Compound  Symmetry  Case  Functional  Remark  Result
amorphous hydrogenated silicon carbonitride (a-SiCN:H) containing 39 at.% hydrogen (Si36N22C28H54 model)  -  one CO molecule, lowest-energy site in one cell, centered 2.78 Å from the nearest atom of the pristine glass, shortest contact C–H 2.69 Å  r²SCAN on r²SCAN+rVV10 geometries  not checked against measurements; the glass is a bond-switching model; for the intact gas, which may also react with the glass  solution energy (relative to the free gas, negative if bound) -0.09 eV
TaN  P-62m  Cl trapped at a vacancy of Ta, the lowest of the inequivalent Ta sites, Cl next to 1 Ta and 6 N, including the vacancy's formation, Cl taken from Cl2 gas, removed Ta referred to the pure element  RPBE on rescaled r²SCAN geometries  not checked against measurements  heat of solution without zero-point correction 5.93 eV; heat of solution with the ZPE correction calculated in r2SCAN 5.96 eV
a-HfO2  -  one Ne atom, lowest-energy site in one cell, centered 2.33 Å from the nearest atom of the pristine glass, shortest contact Ne–O 2.44 Å  PBE0-D3(BJ) on r²SCAN+rVV10 geometries  not checked against measurements; a learned potential made the glass; bonds of the glass change; a structure isn't fully relaxed  solution energy (relative to the free gas, negative if bound) 0.56 eV
palladium (Pd)  Fm-3m  N at a vacancy trap site, nitrogen uptake from NH3 with H2 evolution, at a site bordered by 5 Pd, counting the cost of creating the vacancy  DFT-r2SCAN  not checked against measurements; run without spin, though r2SCAN would give the crystal moments  heat of solution without zero-point correction 3.14 eV; ZPE-corrected solution energy 2.71 eV
Ir atom dissolved interstitially in amorphous W39Si23N38  -  atom relaxed after insertion at the largest voids, unweighted mean over sites  PBEsol on r²SCAN geometries  not checked against measurements; a learned potential made the glass; the glass settled further at some sites  incorporation energy with respect to bulk Ir 0.19 eV
molybdenum phosphide (MoP)  P-6m2  hydrogen trapped by the phosphorus vacancy, 3 Mo and 1 P around the H atom, energy to form the vacancy counted, H2 gas as the H source, removed P placed in a pure P reservoir  DFT-r2SCAN  not checked against measurements  heat of solution without zero-point correction 2.90 eV; ZPE-corrected solution energy 2.89 eV
hydrogenated amorphous silicon carbide (SiC:H) with 42% H (modelled as Si40C44H60)  -  one HF molecule, at one cell's lowest site, centred 2.23 Å from the nearest atom of the undisturbed glass, closest contact H to H 1.45 Å  r²SCAN on r²SCAN+rVV10 geometries  not checked against measurements; the glass is a bond-switching model  solution energy (relative to the free gas, negative if bound) -0.31 eV
one extra K atom in amorphous SiC:H containing 42% H  -  in charge state +1, EF = (E_VBM + E_CBM)/2, averaged over the most favourable site per cell  r²SCAN+rVV10 on r²SCAN geometries  not checked against measurements; the glass is a bond-switching model; the glass settled further in some cells  incorporation energy with respect to bulk K -0.62 eV; solution energy relative to a free potassium atom -1.53 eV
tungsten disilicide (WSi2)  I4/mmm  Li at an interstitial site (Li_i)  RPBE on r²SCAN geometries  not checked against measurements; may not be converged with the cell's size  E_sol(Li) vs. bulk Li 3.53 eV
AlOs  Pm-3m  C at an interstitial site (C_i), lowest-energy site, C coordinated by 2 Al and 4 Os, C from CH4 with H2 as by-product  RPBE on rescaled r²SCAN geometries  not checked against measurements  heat of solution without zero-point correction 2.99 eV; heat of solution with the ZPE correction calculated in r2SCAN 2.46 eV
trimolybdenum silicide (Mo3Si)  Pm-3n  F at an interstitial site (F_i), lowest-energy site, F referenced to HF with H2 as by-product  r²SCAN+rVV10 on rescaled r²SCAN geometries  not checked against measurements  heat of solution without zero-point correction 4.74 eV; heat of solution with the ZPE correction calculated in r2SCAN 4.70 eV
dititanium nitride (Ti2N)  P4_2/mnm  Li-for-Ti substitution (LiTi), rich limits from the elemental reference phases or the onset of spontaneous vacancy formation, neglecting secondary compound phases  PBEsol on r²SCAN geometries  not checked against measurements  Li impurity formation energy in the Ti-rich limit, referenced to bulk Li 2.14 eV; Li impurity formation energy in the N-rich limit, referenced to bulk Li -0.07 eV
copper dialuminide (CuAl2)  I4/mcm  Ar at an interstitial site (Ar_i), most stable site, Ar next to 8 Al and 4 Cu, host Al displaced off the lattice sites, Ar taken from Ar gas  RPBE on rescaled r²SCAN geometries  not checked against measurements; the small cell strains the interstitial, raising its energy  heat of solution without zero-point correction 5.92 eV; heat of solution with the ZPE correction calculated in r2SCAN 5.95 eV
amorphous SiOCN with 11% H (modelled as Si40O40N18C10H14)  -  one H2 molecule, at one cell's lowest site, centred 2.45 Å from the nearest atom of the undisturbed glass, closest contact H to H 2.42 Å  r²SCAN on r²SCAN+rVV10 geometries  not checked against measurements; the glass is a bond-switching model  solution energy (relative to the free gas, negative if bound) -0.05 eV
BPSG with an atomic ratio B:P:Si = 3:2:14 (modeled as Si28B6P4O75)  -  one Ar atom, lowest-energy site in one cell, centered 3.1 Å from the nearest atom of the pristine glass, shortest contact Ar–O 3.19 Å  rev-vdW-DF2 on r²SCAN+rVV10 geometries  not checked against measurements; the glass is a bond-switching model  solution energy (relative to the free gas, negative if bound) -0.20 eV
one excess Al atom in hydrogenated a-Si with 10% H  -  in charge state +1, EF = (E_VBM + E_CBM)/2, averaged over the most favourable site per cell  PBEsol on r²SCAN geometries  not checked against measurements; a learned potential made the glass; the glass settled further in some cells; this method may prefer other sites  incorporation energy with respect to bulk Al -0.07 eV; solution energy relative to a free aluminum atom -3.88 eV
P atom dissolved interstitially in amorphous Ta36Si14N50  -  atom relaxed after insertion at the largest voids, unweighted mean over sites  PBEsol on r²SCAN geometries  not checked against measurements; a learned potential made the glass; the glass settled further at some sites  incorporation energy with respect to bulk P 0.04 eV
an extra B atom in amorphous Ta36Si14N50  -  relaxed from the largest voids, mean over sites  RPBE on r²SCAN geometries  not checked against measurements; a learned potential made the glass; the glass settled further at some sites  incorporation energy with respect to bulk B 0.04 eV
N3Nb4  I4/mmm  Co-for-N substitution (CoN), most stable of the symmetry-inequivalent sites  RPBE on r²SCAN geometries  not checked against measurements  Co impurity formation energy, referenced to bulk Co and N2 4.42 eV
an extra Al atom in amorphous SiO2 of ordinary density, built by bond switching  -  charge 0, mean over cells' lowest sites  r²SCAN+rVV10 on r²SCAN geometries  not checked against measurements; the glass is a bond-switching model  incorporation energy with respect to bulk Al 1.66 eV; solution energy relative to a free aluminum atom -2.08 eV
dimolybdenum nitride (Mo2N)  I4_1/amd  Ru-for-N substitution (RuN)  optB86b-vdW on r²SCAN geometries  not checked against measurements; the host's order may not be its lowest; the perfect host can distort, which makes this less sure  Ru impurity formation energy, referenced to bulk Ru and N2 6.34 eV
Al atom dissolved interstitially in amorphous TiO2  -  in charge state +3, EF = (E_VBM + E_CBM)/2, averaged over the most favourable site per cell  DFT-r2SCAN  not checked against measurements; a learned potential made the glass  incorporation energy with respect to bulk Al -6.79 eV; solution energy relative to a free aluminum atom -10.38 eV
organosilicate glass (SiCOH) with two methyl groups to three Si (modelled as Si27C18O45H54)  -  one Kr atom, at one cell's lowest site, centred 2.64 Å from the nearest atom of the undisturbed glass, closest contact Kr to H 2.87 Å  r²SCAN+rVV10  not checked against measurements; the glass is a bond-switching model  solution energy (relative to the free gas, negative if bound) -0.16 eV; ΔZPE of dissolution 0.01 eV
an extra Mo atom in amorphous SiOCN with 11% H  -  charge 0, mean over cells' lowest sites  DFT-r2SCAN  not checked against measurements; the glass is a bond-switching model  incorporation energy with respect to bulk Mo 3.59 eV; solution energy relative to a free molybdenum atom -2.03 eV
tungsten (W)  Pm-3n  Co at an interstitial site (Co_i)  DFT-r2SCAN  not checked against measurements  E_sol(Co) vs. bulk Co 4.92 eV
Mo atom dissolved interstitially in amorphous Ga2O3  -  in charge state +3, EF = (E_VBM + E_CBM)/2, averaged over the most favourable site per cell  DD-PBE0 on r²SCAN geometries  not checked against measurements; a learned potential made the glass; an electronic state is unsure  solution energy relative to a free molybdenum atom -8.36 eV
Ni atom dissolved interstitially in amorphous Al2O3  -  in charge state -1, EF = (E_VBM + E_CBM)/2, averaged over the most favourable site per cell  r²SCAN+rVV10 on r²SCAN geometries  not checked against measurements; a learned potential made the glass  incorporation energy with respect to bulk Ni 4.18 eV; solution energy relative to a free nickel atom -0.66 eV
an extra Sn atom in amorphous TiN  -  relaxed from the largest voids, mean over sites  DFT-r2SCAN  not checked against measurements; a learned potential made the glass; the glass settled further at some sites  incorporation energy with respect to bulk Sn 1.41 eV
MoSi2  I4/mmm  Au on Si's site, rich limits set by the pure elements or spontaneous vacancies, ignoring other compounds  RPBE on r²SCAN geometries  not checked against measurements; may not be converged with the cell's size  Au impurity formation energy in the Mo-rich limit, referenced to bulk Au 1.91 eV; Au impurity formation energy in the Si-rich limit, referenced to bulk Au 2.60 eV
Ru atom dissolved interstitially in amorphous Si2N2O  -  in charge state -1, EF = (E_VBM + E_CBM)/2, averaged over the most favourable site per cell  HSE06 on r²SCAN geometries  not checked against measurements; a learned potential made the glass; the guest binds to a flaw of the glass in some cells; the glass settled further in some cells  solution energy relative to a free ruthenium atom -2.91 eV
a-C:H with 36 at.% H (modeled as C96H54)  -  one HF molecule, lowest-energy site in one cell, centered 2.1 Å from the nearest atom of the pristine glass, shortest contact H–C 1.97 Å  PBE0-D3(BJ) on r²SCAN+rVV10 geometries  not checked against measurements; the glass is a bond-switching model  solution energy (relative to the free gas, negative if bound) -0.40 eV
a-Nb2O5  -  one Ne atom, lowest-energy site in one cell, centered 2.61 Å from the nearest atom of the pristine glass, shortest contact Ne–O 2.67 Å  r²SCAN on r²SCAN+rVV10 geometries  not checked against measurements; a learned potential made the glass  solution energy (relative to the free gas, negative if bound) 0.04 eV